DFT results

We ran WC on ordered CdTe0.5Se0.5 (P-4m2, no. 115) (remark: doubtful: it includes the strain energy of another functional's geometry) and found that its energy of mixing from CdSe and CdTe in the F-43m structure is 13.70 meV/atom.